{"formula": "C2MoV2", "sg": "R-3m, rhombohedral", "xc": "DFT (PBEsol)", "ΔHf [eV atom⁻¹]": -0.34}